| Crystal | Functional | Result |
|---|---|---|
| Σ5(310) grain boundary in molybdenum with sulfur atoms occupying interstices 1 and 3 | PET-MAD (a learned potential, grain ang: 18, relaxed ang: 12) | grain boundary segregation energy per defect -2.12 eV; grain boundary energy (GBE) -2.69 J/m2; grain-boundary free volume 1.78 Å |
| Σ27(115) grain boundary in Cu with substitutional S at the loose site | PET-MAD (a learned potential) | grain boundary segregation energy per defect 0.0173 eV; grain boundary energy (GBE) 0.794 J/m2; grain-boundary free volume 1.25 Å |
| a (10-15) grain boundary in Ru with S in hole 2 | PET-MAD (a learned potential) | grain boundary segregation energy per defect -1.37 eV; grain-boundary free volume 0.436 Å |
| Ru (21-30) GB + C interstitial (site #1) | r2SCAN (VASP, on a learned potential's structure, mesh ang: 32) | grain boundary segregation energy per defect -1.58 eV; grain boundary energy (GBE) 1.10 J/m2 |
| a Σ3 twist (110) grain boundary in Mo with O in hole 2 and its tight atom taken out, in a 3-fold cell | PET-MAD (a learned potential) | grain boundary segregation energy per defect -1.41 eV; grain boundary energy (GBE) 0.644 J/m2; grain-boundary free volume 0.257 Å |
| Σ11(113) grain boundary in Cu with C in hole 1 and C for its tight atom, in a 4-fold cell | PET-MAD (a learned potential) | grain boundary segregation energy per defect 0.0891 eV; grain boundary energy (GBE) 0.411 J/m2; grain-boundary free volume 0.509 Å |
| a Σ13(320) grain boundary in Mo with C in hole 1 and C in hole 3 and C for its tight atom | PET-MAD (a learned potential) | grain boundary segregation energy per defect -0.919 eV; grain boundary energy (GBE) 0.453 J/m2; grain-boundary free volume 0.486 Å |
| (10-11) grain boundary in Ru with interstitial O at site 3 and substitutional O at the tight site (3-fold supercell) | PET-MAD (a learned potential) | grain boundary segregation energy per defect -0.657 eV; grain boundary energy (GBE) -0.134 J/m2; grain-boundary free volume 0.449 Å |
| (10-15) ruthenium grain boundary decorated with C interstitials in voids 1 and 2 and a substitutional O atom on the compressed lattice site | r²SCAN | grain boundary segregation energy per defect -1.54 eV; grain boundary energy (GBE) -0.308 J/m2; grain-boundary free volume 0.781 Å |